Task: estimate the r²SCAN+rVV10 result for LiBaSb (space group P6_3/mmc).
Answer: calculated Kane energy of the transition across the least direct gap 2.95 eV

Q: What does DFT (r2SCAN) give for TeSe (space group P3121)?
A: The calculated Kane energy of the transition across the least direct gap is 1.92 eV and the calculated height of the onset of absorption above the band gap is 0.25 eV.

Q: What does r²SCAN+rVV10 give for demicheleite-(Cl) (bismuth thiochloride)?
A: The calculated Kane energy of the transition across the least direct gap is 0.00 eV and the calculated height of the onset of absorption above the band gap is 0.41 eV.

Q: What does r²SCAN+rVV10 give for BaSrNI (space group P2/m)?
A: The calculated Kane energy of the transition across the least direct gap is 0.05 eV.

Q: What does r²SCAN+rVV10 give for RuOsGe3 (space group Pbcn) (gap: HSE06, wavelength: 589, thickness: 500)?
A: The calculated Kane energy of the transition across the least direct gap is 0.09 eV.

Q: What does DFT (r2SCAN) give for LaAgSe2 (space group P2_1/c) (gap: HSE06, wavelength: 589, thickness: 500)?
A: The calculated Kane energy of the transition across the least direct gap is 1.83 eV.

Q: What does DFT (r2SCAN) give for ilmenite cadmium metastannate (space group R-3)?
A: The calculated Kane energy of the transition across the least direct gap is 0.00 eV and the calculated height of the onset of absorption above the band gap is 0.54 eV.

Task: estimate the DFT (r2SCAN) result for silver orthovanadate (space group R3c) (gap: HSE06, wavelength: 589, thickness: 500).
Answer: calculated Kane energy of the transition across the least direct gap 0.01 eV

Task: estimate the DFT (r2SCAN) result for clinopyroxene CaZnGe2O6 (space group C2/c).
Answer: calculated Kane energy of the transition across the least direct gap 0.00 eV

Q: What does DFT (r2SCAN) give for K3Nb3O6(BO3)2 (space group P31m)?
A: The calculated Kane energy of the transition across the least direct gap is 0.08 eV.

Task: estimate the DFT (r2SCAN) result for KTaMoO6 (space group Cmm2).
Answer: calculated Kane energy of the transition across the least direct gap 0.02 eV

Q: What does DFT (r2SCAN) give for ordered GeSe0.5S0.5 (space group Pmc2_1)?
A: The calculated Kane energy of the transition across the least direct gap is 0.21 eV.

Q: What does r²SCAN+rVV10 give for LiInSnSe4 (space group I-4)?
A: The calculated Kane energy of the transition across the least direct gap is 2.64 eV and the calculated height of the onset of absorption above the band gap is 0.05 eV.

Q: What does r²SCAN+rVV10 give for KCuZrSe3 (space group Cmcm)?
A: The calculated Kane energy of the transition across the least direct gap is 0.20 eV.

Task: estimate the r²SCAN+D4 result for GaTeCl (space group Pca2_1).
Answer: calculated Kane energy of the transition across the least direct gap 0.59 eV

Task: estimate the r²SCAN+rVV10 result for Ba3NbSb3O (space group Pnma).
Answer: calculated Kane energy of the transition across the least direct gap 0.43 eV